surface reaction CH₃CH(ads) + O(ads) → CH₂CH(ads) + OH(ads) on Pt(111)
functional: optB88-vdW//rev-vdW-DF2
remark: the same calculation in rev-vdW-DF2 missed its lab check
energy barrier measured from the isolated adsorbed reactants: 1.11 eV

formation of Hacac* and Mo(acac)* from Mo(acac)2* and H* on Mo(321), Hacac: acetylacetone (enol), acac: acetylacetonate
functional: r2SCAN+rVV10//rev-vdW-DF2
remark: the same calculation in rev-vdW-DF2 missed its lab check; a much lower path may exist; DFT didn't follow the whole path
energy barrier measured from the isolated adsorbed reactants: 2.70 eV

reaction MoO2Br2* + SiCl3* → MoO2Br* + SiBrCl3* on Si-terminated hexagonal MoSi2(10-11)
functional: rev-vdW-DF2
remark: this method missed its lab check; the surface itself rearranges; a lower path, on which other bonds change too, may exist; further bonds break past the saddle
energy barrier measured from the isolated adsorbed reactants: 0.99 eV

reaction Rh(acac)2* + O* → Rh(acac)* + CH3C(O)2CHC(CH3)O* on Rh(211), acac: acetylacetonate
functional: RPBE//rev-vdW-DF2
remark: DFT didn't follow the whole path; further bonds break past the saddle
energy barrier measured from the isolated adsorbed reactants: 1.62 eV

reaction ZrCl4* + SiH3* → ZrCl3* + SiH3Cl* on Si-terminated ZrSi2(021) (axes c < a < b)
functional: r2SCAN+rVV10//rev-vdW-DF2
remark: the same calculation in rev-vdW-DF2 missed its lab check; the saddle has no imaginary mode on a rigid slab
energy barrier measured from the isolated adsorbed reactants: 1.00 eV

reaction SiCH₃* + H* → CH₄* + Si* on Co/Si-terminated CoSi(100)
functional: r2SCAN+rVV10//rev-vdW-DF2
remark: the same calculation in rev-vdW-DF2 missed its lab check; the slab's lower magnetic state isn't used
energy barrier measured from the isolated adsorbed reactants: 1.86 eV

surface reaction CH₃CH₂OH(ads) + Br(ads) → CH₃CH₂O(ads) + HBr(ads) on W(110)
functional: optB88-vdW//rev-vdW-DF2
remark: the same calculation in rev-vdW-DF2 missed its lab check
energy barrier measured from the isolated adsorbed reactants: 1.24 eV

surface reaction MoONCl(ads) + H(ads) → MoON(ads) + HCl(ads) on Mo/N-terminated β-Mo₂N(001)
functional: rev-vdW-DF2
remark: this method missed its lab check; only an estimate, as no saddle converged
energy barrier measured from the isolated adsorbed reactants: 2.54 eV

Langmuir–Hinshelwood step CH₃OH* + F* → CH₃O* + HF* on the (111) surface of Ir precovered with 11.6 F per nm², 1.03 nm² surface supercell
functional: r2SCAN+rVV10//rev-vdW-DF2
remark: the same calculation in rev-vdW-DF2 missed its lab check on clean surfaces' barriers; only an estimate, as no saddle converged
energy barrier measured from the isolated adsorbed reactants: 0.48 eV
transition-state destabilization relative to the clean surface, both energies referenced to the gas (positive = less stable): -1.07 eV

the reaction CH3C(O)CHC(CH2)O* + O* → CH2C(O)CHC(CH2)O* + OH* on Ru(10-15)
functional: r2SCAN+rVV10//rev-vdW-DF2
remark: the same calculation in rev-vdW-DF2 missed its lab check
energy barrier measured from the isolated adsorbed reactants: 1.37 eV

reaction of adsorbed AlH₃Cl with adsorbed TiCl₃ to give adsorbed TiHCl₃ and adsorbed AlH₂Cl on Al-terminated γ-TiAl(110)
functional: optB88-vdW//rev-vdW-DF2
remark: the same calculation in rev-vdW-DF2 missed its lab check; a bond is so stretched that an adsorbate may be little more than its pieces
energy barrier measured from the isolated adsorbed reactants: 0.12 eV

reaction TaH(CH₃)₃Cl* + H* → Ta(CH₃)₃Cl* + H₂* on Al-terminated Al₃Ta(110)
functional: optB88-vdW//rev-vdW-DF2
remark: the same calculation in rev-vdW-DF2 missed its lab check; the saddle is only one stage's, and another may be higher; DFT didn't follow the whole path
energy barrier measured from the isolated adsorbed reactants: 0.87 eV

surface step Al(C₂H₅)₂* + TiCl₄* → Al(C₂H₅)₂Cl* + TiCl₃* on the aluminum-terminated (110) face of Al₃Ti
functional: rev-vdW-DF2
remark: this method missed its lab check
energy barrier measured from the isolated adsorbed reactants: 0.52 eV

surface reaction CH₃CH(CH₃)N(ads) + O(ads) → CH₃C(CH₃)N(ads) + OH(ads) on Ni(111)
functional: rev-vdW-DF2
remark: this method missed its lab check
energy barrier measured from the isolated adsorbed reactants: 1.24 eV

surface reaction HCOOH(ads) + Cl(ads) → HCOO(ads) + HCl(ads) on Co(0001)
functional: RPBE//rev-vdW-DF2
remark: the top lies below the separated reactants or products
energy barrier measured from the isolated adsorbed reactants: 0.86 eV

elementary step NbF₅(ads) + Si(ads) → NbF₄(ads) + SiF(ads) on the Si-terminated (10-12) surface of NbSi₂
functional: optB88-vdW//rev-vdW-DF2
remark: the same calculation in rev-vdW-DF2 missed its lab check
energy barrier measured from the isolated adsorbed reactants: 0.73 eV

reaction Ti(N(CH3)2)3(NH2)(Cp)* + H* → Ti(N(CH3)2)2(NH2)(Cp)* + HN(CH3)2* on N/Ti-terminated TiN(100)
functional: r2SCAN+rVV10//rev-vdW-DF2
remark: the same calculation in rev-vdW-DF2 missed its lab check; the saddle is only one stage's, and another may be higher; DFT didn't follow the whole path
energy barrier measured from the isolated adsorbed reactants: 1.10 eV

*AlI₂ + *NiCl₂ → *AlClI₂ + *NiCl on the mixed Al/Ni-terminated NiAl(110) surface
functional: rev-vdW-DF2
remark: this method missed its lab check; further bonds break past the saddle
energy barrier measured from the isolated adsorbed reactants: 0.35 eV

elementary step MoCl₄(ads) + Si(ads) → MoCl₃(ads) + SiCl(ads) on the Si-terminated (110) surface of Mo₃Si
functional: rev-vdW-DF2
remark: this method missed its lab check
energy barrier measured from the isolated adsorbed reactants: 0.56 eV

Langmuir–Hinshelwood step cyclo[C(O)CCHCHCHCHCHCH](a) + O(a) → cyclo[C(O)CCCHCHCHCHCH](a) + OH(a) over Cu(111)
functional: RPBE//rev-vdW-DF2
energy barrier measured from the isolated adsorbed reactants: 1.16 eV

RhCl(PF₃)₂* + H* -> Rh(PF₃)₂* + HCl* on Al/Rh-terminated RhAl (110)
functional: RPBE//rev-vdW-DF2
remark: only an estimate, as no saddle converged
energy barrier measured from the isolated adsorbed reactants: 0.60 eV